DFT results

silicon (100) surface, 2×1 dimer reconstruction, with one hydrogen atom on each dimer atom, reaction Si-H* + B2H6 → Si-B2H5* + H2, 1.18 nm² cell, gas at 10 Pa by transition-state theory on ωB97M-V//r²SCAN+rVV10 (remark: r2SCAN+rVV10 missed its lab check on sticking probabilities; a lower path may exist; other bonds change too) → Arrhenius Ea of the reaction from the adsorbed state at 250 °C 1.72 eV, log10 of the first-order rate constant for reaction of the adsorbed species, in s⁻¹, at 250 °C -4.1, decadic logarithm of the reverse reaction rate constant, k in s⁻¹, at 250 °C 10.1, log10 of the reaction probability at 250 °C -17.0
a-Si3N4 slab terminated by NH2 (4.3 nm⁻²) and NH (4.3 nm⁻²), butanethiol adsorbed, 1.16 nm² cell, gas at 10 Pa by transition-state theory on HSE06-D3(BJ)//r²SCAN+rVV10 (remark: not checked against measurements; one patch of a glass that a learned potential made; the slab has a lower form) → log₁₀ of the equilibrium fractional surface coverage of the undissociated molecule at 250 °C, reactions excluded -5.5
SiO2 film on Si3N4, model's 73 N atoms bonded to three Si in the amorphous Si3N4 in a stack by PBEsol on HSE06 geometries (remark: atoms' shifts narrowly missed their lab check; one small model of the interface) → mean initial-state N 1s BE shift vs. the mean line inside the a-Si3N4 -0.02 eV, lowest initial-state contribution to the nitrogen 1s chemical shift from the mean peak position inside the amorphous Si3N4 -1.00 eV, maximum initial-state N 1s core-level shift relative to the mean line inside the amorphous Si3N4 0.64 eV
gas-phase dissociative ionization e⁻ + Te(OH)(OEt) → Te(OH)⁺ + OEt + 2 e⁻ by ωB97M-V//ωB97X-D3(BJ) (remark: not checked against measurements; a structure keeps a stray imaginary mode) → 0 K thermochemical threshold energy 10.89 eV
(0001)-oriented WZ AlN between two shorted SrRuO3(001) electrodes terminated by SrO planes, 8 cation planes thick, cubic perovskite SrRuO3 strained to fit the film, abrupt single-domain model by r²SCAN+rVV10 (remark: not checked against measurements; an electrode reconstructed) → mid-film strain along the film normal, referenced to bulk with identical in-plane lattice constants -1.6 %
dissociative (e,2e) reaction of gas-phase GeFCl leading to neutral GeCl and the F⁺ ion by B2GP-PLYP-D3(BJ)//ωB97X-D3(BJ) (remark: not checked against measurements) → 0 K thermochemical threshold energy 22.79 eV
rock salt GaN with Mg on 33.3% of the cation sites and Ta on 16.7% of the cation sites, stress-free, one quasi-random Ga24Mg16Ta8N48 cell by r²SCAN (remark: not checked against measurements) → lattice parameter a 4.309 Å
gaseous AlFBr, name: bromofluoroaluminium by ωB97M-V//ωB97X-D3(BJ) → Al 3s character of the excess-electron orbital in the relaxed anion 54 %, Br 4p character of the excess-electron orbital in the relaxed anion 19 %, Al 3p character of the excess-electron orbital in the relaxed anion 17 %, F 2p character of the excess-electron orbital in the relaxed anion 5 %, fraction of the excess-electron orbital not spanned by the occupied free-atom shells at the anion equilibrium geometry 6 %, RMS radius of the excess-electron orbital in the relaxed anion 2.1 Å
gas-phase dissociative ionization e⁻ + AlMe2(SiMe3) → AlMe2 + SiMe3⁺ + 2 e⁻ by ωB97M-V//ωB97X-D3(BJ) (remark: not checked against measurements) → 0 K thermochemical threshold energy 9.07 eV
amorphous InZnO_x (In/Zn = 2/1), Zn atom (bonded to 5 O; 3.60 Å from the defect) at interstitial H (charge -1; as a hydroxyl; nearest metals Zn at 2.2 Å, In at 2.6 Å, Zn at 2.9 Å, In at 3.1 Å and In at 3.1 Å) by HSE06 on r²SCAN geometries (remark: such values missed their lab check; a learned potential made the glass; the structure isn't a minimum in HSE06; it may ionize in a larger cell; metals trap two of the electrons, and in HSE06 such forms are almost never as stable as charge +1; includes a lasting rearrangement of the glass) → C_Q(⁶⁷Zn) 12.9 MHz
amorphous InGaO_x (In/Ga = 1/1), In atom (bonded to 5 O and 1 H; to 6 O without the defect; 1.95 Å from the defect) at an O vacancy holding two H (charge +2; as one H on metal and a hydroxyl; the missing O was bonded to 1 In and 2 Ga; nearest metals In at 2.0 Å, Ga at 2.2 Å, Ga at 2.2 Å, Ga at 3.2 Å and In at 3.3 Å) by r²SCAN (remark: not checked against measurements; a learned potential made the glass; the structure isn't a minimum in HSE06; without the cell's charged background, about 0.2 eV higher per unit of positive charge; with the core hole its sign may differ) → initial-state contribution to the In 1s binding energy shift from the average over In atoms in the defect-free film 0.43 eV, ΔEB(In 1s, initial state) with respect to the same site in the defect-free cell 0.21 eV
bare TiN(100), ordered monolayer of the phosphonic acid C6H7O3P (R-PO(OH)2 → RPO3* + H2, R = phenyl), 4.48 molecules per nm², 2 per cell by rev-vdW-DF2 (remark: this kind of calculation missed its lab check; such tilts were far too large) → average tail tilt angle from the surface normal 6 deg
gas-phase dissociation c-C4H6F2 → C4H5F2 (SMILES FC1(F)[CH]CC1) + H, parent molecule: 1,1-difluorocyclobutane by CCSD(T)//ωB97X-D3(BJ) (remark: not checked against measurements) → bond dissociation energy at 0 K 4.32 eV
first intermediate in the aqueous cleavage of the Si-N bond of Si(NH2)F2-N(SiH3)2 (a cluster model of silicon nitride) by HF with H3O⁺, 3 further explicit waters, etchant at 1 mol/L, its parts already together, associative path; at this point: adduct by ωB97M-V/SMD//B3LYP-D4 → Wiberg bond order (WBO) of the silicon–nitrogen bond to the leaving group 0.79, IAO net charge q(Si) of the central atom 1.95 e, IAO charge q(N) of the leaving atom -1.32 e
Ar–I pair (neutral atoms, isolated), lowest electronic state found by scalar-relativistic r²SCAN → energy separation of the two lowest-lying electronic configurations found at an internuclear distance of 1.2 Å 0.05 eV, energy separation of the two lowest-lying electronic configurations found at an internuclear distance of 1.3 Å 0.77 eV, energy separation of the two lowest-lying electronic configurations found at an internuclear distance of 2.8 Å 0.62 eV, energy separation of the two lowest-lying electronic configurations found at an internuclear distance of 3 Å 0.37 eV, energy separation of the two lowest-lying electronic configurations found at an internuclear distance of 3.25 Å 0.19 eV, energy separation of the two lowest-lying electronic configurations found at an internuclear distance of 3.5 Å 0.09 eV
monoclinic hafnium oxide, interstitial titanium atom (Ti_i), charge +4 by r²SCAN → net Bader charge of one oxygen atom located 3.9 Å from the centre of the defect -1.33 e, net Bader charge of one oxygen atom located 4.4 Å from the centre of the defect -1.30 e
(0001) surface of α-quartz (SiO2) with 9.7 geminal silanol groups per nm², surface O atom (bonded to H and Si, and to Al of the adsorbate; donating an H bond to O; 0.1 Å above the adsorbate-free surface's top heavy atom) beside intact adsorbed AlEt3, coverage 0.70 per nm² by HSE06 ΔSCF on r²SCAN+rVV10 geometries (remark: its lab check passed, but had no case like this) → binding energy Eb of the oxygen 1s level with respect to the vacuum level of the surface without adsorbates (calibrated to one measured line) 539.00 eV, O 1s binding energy shift relative to the substrate peak 1.02 eV
the gas-phase dissociative ionization e⁻ + TaCl3(NEtMe) → TaCl2(NEtMe)⁺ + Cl + 2 e⁻ by B2GP-PLYP-D3(BJ)//ωB97X-D3(BJ) (remark: not checked against measurements) → 0 K thermochemical threshold energy 11.02 eV
4H-silicon carbide, boron–carbon complex (B_C–C_i), 4H polytype, charge -1, Cs symmetry, local vibrational mode: the highest of 3 found about its light atoms, shared by the defect's C and B by r²SCAN → proportion of the vibrational mode's kinetic energy localised on the boron of the defect 0.56, proportion of the vibrational mode's kinetic energy localised on the carbon of the defect 0.41, polar angle θ of the displacement relative to c (defect B) 24 deg
SiI3OC(CH3)(CHC(CH3)(O))* → SiI2OC(CH3)(CHC(CH3)(O))* + I* on the Si-terminated PtSi(011) surface (b < a < c) by harmonic transition-state theory on RPBE//rev-vdW-DF2 (remark: a lower, chelated state may have been missed; the barrier may be too low, as DFT didn't follow the whole path) → decadic logarithm of the forward rate coefficient in s⁻¹ at 200 °C 12.2, decadic logarithm of the forward rate coefficient in s⁻¹ at 300 °C 12.4, decadic logarithm of the forward rate coefficient in s⁻¹ at 400 °C 12.4
amorphous indium gallium zinc oxide with an atomic ratio of In:Ga:Zn = 4:2:3, In atom (with a share of the trapped electrons; neighbours O at 2.24, 2.24, 2.26 and 2.32 Å; nearest metal Zn at 2.72 Å; 2.08 Å from the defect) at an O vacancy (charge 0; the missing O was bonded to 3 In and 1 Zn; nearest metals Zn at 1.8 Å, In at 2.1 Å, In at 2.6 Å, In at 2.7 Å and Ga at 3.1 Å) by r²SCAN (remark: a learned potential made the glass) → increase in s-electron count within the atomic sphere relative to the same atom without the defect 0.16
monoclinic (P21/c) HfO2 with La on 3.12% of the cation sites, Sc on 3.12% of the cation sites and compensating vacancies on 1.56% of the O sites, stress-free, one quasi-random Hf30LaScO63 cell by HSE06 on r²SCAN+rVV10 geometries (remark: not checked against measurements) → computed electronic band gap (counting any defect levels) 5.05 eV
β-gallium oxide, interstitial nitrogen atom (N_i), charge 0, at a 3-fold site of O, C1 symmetry, local vibrational mode: the only one, mainly a stretch of O-N by HSE06 at r²SCAN's lattice (remark: its lab check passed, but had no case like this) → wave number within the harmonic approximation 1339 cm^-1
amorphous Al2O3 with 7.2×10¹⁴ OH/cm², reaction GeH4 → GeH3* + H* (with the H going to the surface's O), 1.11 nm² cell by HSE06-D3(BJ)//r²SCAN+rVV10 (remark: r2SCAN+rVV10 missed its lab check on barriers; includes a surface proton's move; one patch of a glass that a learned potential made; the slab has a lower form) → transition-state energy relative to the adsorbed state 1.59 eV